Computed values

| crystal | space group | theory | average Bader volume of Ti [Å3] | average Bader volume of Pd [Å3] | average Bader volume of Si [Å3] | average Bader volume of Bi [Å3] |
|---|---|---|---|---|---|---|
| Ti8PdSi2Bi4 | I-42m, tetragonal | DFT-r2SCAN | 12.4 | 22.0 | 19.7 | 30.1 |